Calculated properties

At the optB86b-vdW on r²SCAN geometries level, vacancy-mediated migration of Pd in dinickel silicide (Pnma, #62) (Ni sublattice, paired with V_Ni, lattice parameters b < a < c) (remark: not checked against measurements; activation energies built on it missed their lab check) shows a diffusion barrier along [010] of 1.32 eV, an upper-bound migration barrier for diffusion in the (100) plane of 1.35 eV, an upper bound on the 3D migration barrier of 1.52 eV and a highest transition-state energy among the impurity hops, referenced to the ground-state impurity–vacancy complex of 0.84 eV. At the r²SCAN-D4 on a saddle from the learned potential OrbMol-v2 level, the gas-phase oxidative addition CuCp + HCl → CuHCpCl (remark: not checked against measurements; DFT didn't confirm this saddle) shows an E_el(TS) − ΣE_el(isolated reactants) for the singlet path of -98.8 kJ mol⁻¹. At the RPBE on rescaled r²SCAN geometries level, an extra N atom in amorphous Ti35Si22N43 (in one cell, at the highest saddle of the easiest endless path, with nearby atoms Si 1.81, Ti 1.93, Ti 1.95, Si 1.98 Å away, without zero-point energy) (remark: not checked against measurements; exchange with the host's own atoms wasn't searched, and may be easier; for H in metallic glasses such barriers are mostly above the measured ones; a learned potential made the glass) shows a permeation activation energy E_P per atom with respect to N₂ gas of 0.67 eV and a diffusion barrier of 1.72 eV. According to r²SCAN+rVV10, a bilayer of GaSe-type GaInS2 (S-Ga-In-S from the bottom) on HfSe2 with its upper layer shifted 5/12 of the cell's long diagonal from AbC CaaC stacking (bottom-up site labels, anion sites upper case, layers lattice-matched by strain, AbC AbbA located at 1/3) (remark: not checked against measurements) has an energy relative to AbC AbbA stacking of 11.34 meV per unit cell, a van der Waals gap (distance between facing atomic planes) of 3.180 Å and an electrostatic potential jump from the vacuum below to the vacuum above of -354.7 mV. According to r²SCAN+rVV10 with HSE06 band edges + a hydrogenic model with r²SCAN's band mass, an Al interstitial (Alᵢ) in ordered GeSe₀.₂₅S₀.₇₅ (P-1, #2) (ordered alloy, under the most favorable growth conditions for the defect, Δμ_Al = -2.25 eV relative to the elemental phase) (remark: a lower state may be missing; not checked against measurements) has a defect formation energy at the valence band maximum (q = 0) of 3.60 eV. According to r²SCAN+rVV10, initially bare Rh(100), after adsorbing 7.0 F per nm² (1.15 nm² cell) (remark: from a provisional projection; its electronic state is in doubt) has a mean ICOHP per F–Rh bond, added F with 2 Rh neighbours of -2.26 eV and a mean ICOBI per F–Rh bond, added F with 2 Rh neighbours of 0.26. According to DLPNO-CCSD(T)/CBS//B3LYP-D4 plus ωB97M-V/SMD solvation, the aqueous-phase reaction of F⁻ with SiH(SiH₃)₂-SiH₃ (Si cluster model) that breaks the Si-Si bond (no further explicit waters, etchant at 1 mol/L, associative path) (remark: this method missed its lab check; no saddle was found, so a constrained structure stands in for it; with so few waters the separated reactants lie too high, so the etchant seems too reactive) has a ΔG(TS2, Si–Si cleavage) vs. separated reactants at 25 °C of 43.5 kJ mol⁻¹. At the HISS level, a near-interface V_O–N complex for a-Al₂O₃ on ZnO(11-20) (0.5 Å into the a-Al₂O₃ from interface 1) (remark: one site in one model; a lower structure may be missing; includes a wider rearrangement of the stack; not checked against measurements) shows an energy required to remove the N atom to a free neutral atom at fixed defect charge +2 of 1.17 eV and an E_b vs. free N atom (E_F = E_v + E_g/2 in ZnO, > 0 if bound) of 1.56 eV. According to LAK on r²SCAN geometries, a Ga atom (neighbours O at 1.85, 1.87 and 1.90 Å; H at 1.63 Å; nearest metal Zn at 2.95 Å; 1.63 Å from the defect) at an O vacancy holding one H (charge 0; as H on metal; the missing O was bonded to 3 Ga; nearest metals Ga at 1.9 Å, Ga at 2.0 Å, Ga at 2.4 Å, Zn at 2.9 Å and Zn at 3.4 Å) in amorphous Ga-Zn oxide (Ga:Zn = 1:1) (remark: a learned potential made the glass; it may ionize in a larger cell; this form is never the stable one in HSE06) has a s-like net spin within the atom's PAW radius of 0.073 electrons, a p-projected spin density integrated over the atomic PAW sphere of 0.051 electrons and a d contribution to the atomic spin moment inside the PAW sphere of 0.000 electrons. At the PBEsol level, F diffusion along the Σ13 (510)[001] symmetric tilt grain boundary in bcc Mo (remark: the same calculation in r2SCAN missed its lab check) shows an activation enthalpy of diffusion in the [001] direction, including any defect formation enthalpy of 0.48 eV, an activation enthalpy of diffusion in the [1-50] direction, including any defect formation enthalpy of 2.81 eV, a change in diffusion activation energy from bulk to boundary (direction of lowest activation energy) of -0.17 eV and an E_a,gb(min) − E_a,bulk + ΔE_seg of -2.98 eV. According to HSE06, a pair made of a Ca-for-Hf substitution and a W-for-Hf substitution (CaHf–WHf) in monoclinic hafnium oxide (P2₁/c, #14) (charge -2, spin 1, about C1 symmetry, nucleus: O with 1 W at 1.97 Å, 1 Hf at 2.00 Å and 1 Ca at 2.34 Å, 1.97 Å from the atom with the most spin) has a ¹⁷O principal hyperfine coupling constant (smallest in magnitude) of 1.88 MHz, an intermediate-magnitude principal value of the ¹⁷O hyperfine tensor of -4.99 MHz, a ¹⁷O A-tensor eigenvalue of largest magnitude of 5.51 MHz and an A_iso^core(¹⁷O) of 1.86 MHz. According to PBEsol on rescaled r²SCAN geometries, an extra S atom in amorphous TiSi (in one cell, at the highest saddle of the easiest endless path, with nearby atoms Si 2.20, Ti 2.25, Ti 2.32, Ti 2.33 Å away, without zero-point energy) (remark: not checked against measurements; a site's energy may be too low, if the glass itself settled; a most stable site has a host atom moved to another place, and a lower one may have been missed; one hop may have a higher saddle; an unconverged hop may be higher; for H in metallic glasses such barriers are mostly above the measured ones; a learned potential made the glass) has a diffusion barrier of 2.91 eV. At the r²SCAN+rVV10 level, a freestanding (101)-oriented Hf₀.₅Zr₀.₅O₂ thin film 8 cation layers thick, cut from the ferroelectric orthorhombic Pca2_1 phase (alternating hafnium and zirconium planes, polar along c, oxygen atoms added in peroxide form, 3 for every 37 Å² of each face) (remark: not checked against measurements; includes the effect of the field from its faces' net charge) shows a surface excess stress per side of the slab, parallel to the 5.04 Å cell axis (negative if compressive) of -1.81 N/m, a surface excess stress per side of the slab, at right angles to the 5.04 Å cell axis (negative if compressive) of 3.87 N/m and an absolute excess shear stress per surface along the 5.04 Å lattice vector of 0.62 N/m. At the binary-encounter-Bethe (BEB) theory on G0W0 levels//ωB97X-D3(BJ) level, gaseous AlH(SiMe3) (name: hydrido(trimethylsilyl)aluminium) (remark: not checked against measurements) shows a position of the maximum in the electron ionisation cross-section of 60 eV. According to PBEsol on rescaled r²SCAN geometries, a free-standing 1.47 nm diameter [100] nanowire of OsAl (Pm-3m) (38 atoms per repeat, as Al19Os19, 300 K, current along the wire) (remark: not checked against measurements; functionals differ widely on its moments) has a ballistic-limit conductance (chemical potential shift Δμ = -0.2 eV) of 22.9 G₀, a ballistic-limit conductance (chemical potential shift Δμ = -0.1 eV) of 19.8 G₀, a ballistic-limit conductance (chemical potential shift Δμ = +0.1 eV) of 17.7 G₀ and a ballistic-limit conductance (chemical potential shift Δμ = +0.2 eV) of 16.9 G₀. According to r²SCAN+rVV10, a single adatom of In at a step of type A (square microfacet) on Cu(111) has an energy at the lower step edge relative to the terrace of -0.596 eV. At the PBEsol ΔSCF on HSE06 geometries level, a Si atom (bonded to 1 O at 1.66 Å and 3 Si at 2.34 to 2.40 Å; 5.3 Å from the defect's centre; 0.7 Å into the Si from the interface) at interstitial H (charge +1; 0.1 Å into the amorphous SiO2 from the interface) in a stack of SiO₂ on (110) silicon (remark: atoms' shifts narrowly missed their lab check; one small model of the interface; the frozen core made Si's shifts 12% too large in test molecules) shows a BE(Si 2p) − mean BE(Si 2p inside defect-free Si) of 1.10 eV, an initial-state (IS) core-level shift ΔE_IS of Si 2p, with the mean binding energy inside the defect-free silicon taken as zero of 0.76 eV and a final-state relaxation part of the Si 2p chemical shift vs. the average line inside defect-free silicon of 0.34 eV. At the rev-vdW-DF2 level, HCOOH adsorbed on Ir(111) precovered with 1.9 acac per nm² (1.61 nm² cell, acac: acetylacetonate) shows a d_min(O–Ir), adsorbate O to surface Ir of 2.33 Å, a maximum O-C bond length within the adsorbate of 1.30 Å, an intra-adsorbate C–H bond length of 1.11 Å and an intra-adsorbate O–H bond length of 1.05 Å. At the LAK on r²SCAN geometries level, an O atom (bonded to 2 In and 2 Zn; 2.96 Å from the defect) at an O vacancy (charge 0; the missing O was bonded to 1 In and 2 Ga; nearest metals Ga at 1.6 Å, Ga at 1.8 Å, In at 2.5 Å, Ga at 3.0 Å and Zn at 3.2 Å) in a-In–Ga–Zn–O with cation ratio In:Ga:Zn = 1:3:2 (remark: such values missed their lab check; a learned potential made the glass) shows a NQCC C_Q for ¹⁷O of -2.24 MHz. According to rev-vdW-DF2, Ta(CH₃O)₅(NH)* → Ta(CH₃OH)(CH₃O)₄N* on the N-terminated ε-TaN(10-11) surface (remark: this method puts whole depositions too far uphill) has a Δ_rE for separately adsorbed species of 0.64 eV. At the DD-RSH-CAM level, an I-for-P substitution (IP) in ordered In₀.₅Al₀.₅P (P-4m2, #115) shows a highest stable charge state of 2 e and a lowest stable charge state q of 0.00 e. According to PBE0-D3(BJ) on r²SCAN+rVV10 geometries, the reaction Ga-O + H2S → Ga-SH + H-O of one molecule with one Ga-O bond in a-Ga₂O₃ (scission of a representative 2.01 Å bond, with 6 O around the attacked gallium and 3 Ga around the leaving oxygen, whose other bonds lie 107° and 131° from it) (remark: not checked against measurements; a learned potential made the glass; other bonds change too; the search is unsure in glasses with a metal) has an E(pre-reaction complex) − E(empty glass) − E(free molecule) of 2.51 eV. At the r²SCAN level, a N-for-O substitution (NO) in anatase (titanium dioxide) (net magnetization 2 μB (q = +3), 1 μB (q = +2), metastable geometry for q = +2) (remark: one charge is never the lowest (negative U)) shows a mass-weighted displacement ΔQ between charge states +3 and +2 of 2.39 amu^½ Å and a ΔR_max between charge states +3 and +2 of 0.32 Å. At the r²SCAN+rVV10 level, the etch step (*N)(*O)2Si(NH2) + HF(g) + NH3(g) → (*N)(*O)SiF(NH2) + *OH + NH3(g) (HF breaking the Si-O back bond, with NH3 as the proton's relay) on a-Si₂N₂O with coverages of 1.7 nm⁻² for NH₂, 3.4 nm⁻² for OH and 3.4 nm⁻² for NH (attack on the 1.63 Å bond of the Si with pre-reaction bonds to O (1.63, 1.64 Å) and N (1.71, 1.72 Å), in a cell of 1.18 nm²) (remark: this method missed its lab check on barriers; a higher saddle may lie on the way; its edge-sharing tetrahedra may be unusually reactive; one patch of a glass that a learned potential made; one site of one small amorphous model; the saddle covers only a later part of the step; the saddle covers only part of the step; the surface is metastable, as it has a lower form) shows an energy barrier for the back reaction from the adsorbed product complex of 0.60 eV. According to HSE06, Pd on Y's site in rhombohedral YOF (R-3m) has a 300 K emission peak width (FWHM) for capture of a VBM hole by the -2 charge state of 0.81 eV. At the RPBE level, iridium monosilicide (Pnma, #62) (MnP-type, b < a < c, uniaxial tension along [001], all other stress components relaxed) shows a true stress σ at a tensile strain of 15% of 22.5 GPa, a true stress σ at a tensile strain of 16.2% of 23.3 GPa, a true stress σ at a tensile strain of 17.5% of 23.2 GPa and a true stress σ at a tensile strain of 20% of 22.3 GPa. According to RPBE, Mn-for-Sc substitution at the CSL interface of Al₃Sc(111) and N-terminated TiN(111) (1 solute per 0.87 nm², 1:4 surface unit cell match, twist angle 0°, TiN strain -3.4% and -3.4%) (remark: the same calculation in r2SCAN missed its lab check; an idealized interface, with no sites tried inside the TiN; the conductor would break within itself first) has an effect of solute on work of separation, per solute atom, Rice-Wang (positive = cohesion-enhancing, negative = embrittling), Al₃Sc-side fracture surface carrying the solute of -0.22 eV. At the binary-encounter-Bethe (BEB) theory on Hartree-Fock orbitals with an ωB97M-V threshold level, gaseous MoCl(NCMe)2 (name: bis(acetonitrile)chloromolybdenum) (remark: not checked against measurements) shows a total electron impact ionisation cross-section at 50 eV of 18.0 Å², a total electron impact ionisation cross-section at 70 eV of 19.3 Å² and a total electron impact ionisation cross-section at 100 eV of 19.0 Å². At the optB88-vdW//rev-vdW-DF2 level, Al(CH₃CH(CH₂)CH₃)2Cl* → Al(CH₃CH(CH₂)CH₃)Cl* + CH₃CH(CH₂)CH₃* on the Al-terminated Ni₂Al₃(10-11) surface (remark: the same calculation in rev-vdW-DF2 missed its lab check) shows an activation energy from the adsorbed reactant of 0.43 eV and a transition-state energy referenced to the vapor-phase reactant of -1.69 eV. At the HSE06 level, a K-for-Al substitution (KAl) in ordered Ga₀.₇₅Al₀.₂₅P (P-43m, #215) (alloy with ordered site occupancies) shows a d_NN(K–P) at q = +1 of 2.82 Å, a K off-site displacement, q = +1 of 0.72 Å, a d_NN(K–P) at q = -1 of 2.70 Å, a K off-site displacement, q = -1 of 0.64 Å, a d_NN(K–P) at q = -2 of 2.81 Å and a K off-site displacement, q = -2 of 0.72 Å. At the rev-vdW-DF2 level, adsorbed SiH₂Cl₂ on bare Ru(10-10) (coverage 1.09 × 10¹⁴ cm⁻², molecular state) (remark: the same calculation in r2SCAN+rVV10 missed its lab check; at best metastable, as a reacted form is lower in r2SCAN+rVV10) shows an adsorption energy E_ads (negative = exothermic) of -0.92 eV. According to rev-vdW-DF2//r²SCAN+rVV10, the reaction Sr* + 2 F* + PEt3(g) → Sr vacancy + SrF2(PEt3)(g) at a top Sr atom (originally bonded to 7 F) on SrF₂(111) (1.29 nm² surface cell) (remark: not checked against measurements) has a ΔE_rxn per atom removed (overall reaction) of 5.43 eV.